Computed values

CsGaPu2Cl8 in P2/m, no. 10
functional: r2SCAN+rVV10
site moments (Pu): 4.79 μB

Zr9Mo4Ir in P63/mmc
functional: r²SCAN
mean Bader basin volume (Zr): 18.6 Å³
mean Bader basin volume (Mo): 23.1 Å³
mean Bader basin volume (Ir): 29.0 Å³

Tl2TeCl6 in Fm-3m, no. 225
functional: r2SCAN+rVV10
shear modulus: 10.5 GPa
Young's modulus: 27.3 GPa
Poisson ratio: 0.30
density: 4.97 g/cm³
hydrostatic bulk modulus: 22.8 GPa
universal anisotropy index: 0.27

Cs3Er2Br9 in R-3c
functional: r2SCAN+rVV10
shear modulus: 8.2 GPa
Young's modulus: 21.1 GPa
Poisson ratio: 0.29
density: 4.85 g/cm³
hydrostatic bulk modulus: 16.3 GPa
universal anisotropy index: 0.57

Pt(IO3)4 in P-1
functional: r2SCAN+rVV10
electron mass (at 12° from [11−1]): 1.4 m_e
electron mass (at 13° from [011]): 2.0 m_e
electron mass (at 14° from a): 2.8 m_e

Sr2EuI6 in C2/m
functional: r2SCAN+rVV10
electrons per atom (filled shells, Eu 5d): 1.3
electrons per atom (filled shells, Eu 4f): 7.0
band centre from the valence band top (filled shells, Eu 4f): -0.07 eV
electrons per atom (filled shells, I 5p): 5.6
band centre from the valence band top (filled shells, I 5p): -3.71 eV

La6Au2In in Immm, no. 71
functional: r²SCAN
resistivity times mean free path along worst axis: 33.2 ×10⁻¹⁶ Ω m²

SrCoPuO6 in P-31c, no. 163
functional: r2SCAN+U
site moments (Pu): 1.20 μB
site moments (O): -0.07 μB

Li2PdIn in F-43m, no. 216
functional: r²SCAN
interband ε2 (0.5 eV): 45
interband ε2 (0.75 eV): 35
interband ε2 (1 eV): 22
interband ε2 (1.25 eV): 9.2
interband ε2 (1.5 eV): 4.4
interband ε2 (2 eV): 2.6

La2Ni4PdGa3 in P-4m2, no. 115
functional: r²SCAN
shear modulus: 24.6 GPa
Young's modulus: 68.7 GPa
Poisson ratio: 0.40
density: 7.95 g/cm³
hydrostatic bulk modulus: 109 GPa
universal anisotropy index: 1.9

ErPdGa2 in Cmcm, no. 63
functional: r²SCAN
unscreened plasma energy of free electrons: 4.54 eV
least unscreened plasma energy over polarisations: 4.44 eV
lowest plasmon: 14.24 eV
plasmonic quality −ε1/ε2 at 633 nm: 0.12
sunlight absorbed by an opaque piece: 43 %
daylight through a 10 nm film: 27 %

NaLiSb2S4 in C2, no. 5
functional: r²SCAN
mean electron mass: 0.44 m_e

MgTaF6 in P-1, no. 2
functional: r²SCAN
elastic constant (C11): 39.1 GPa
elastic constant (C12): -21.8 GPa
elastic constant (C13): 12.2 GPa
elastic constant (C22): 57.0 GPa
elastic constant (C23): 19.9 GPa
elastic constant (C33): 80.4 GPa

TiPt3Al in C2/c, no. 15
functional: r²SCAN
quadrupole coupling size (Al): 2.42 MHz
highest NQR line (Al): 0.701 MHz

RbCrSn2Cl8 in P-1, no. 2
functional: r2SCAN+U+rVV10
electron mass (along c): 3.5 m_e

Sc6Sb3AsSe2 in C2/m, no. 12
functional: r²SCAN
electrons per atom (filled shells, Sc 3d): 1.8
band centre from the Fermi level (filled shells, Sc 3d): -2.93 eV
electrons per atom (filled shells, Sb 5s): 1.6
band centre from the Fermi level (filled shells, Sb 5s): -9.88 eV
electrons per atom (filled shells, Sb 5p): 4.0
band centre from the Fermi level (filled shells, Sb 5p): -2.95 eV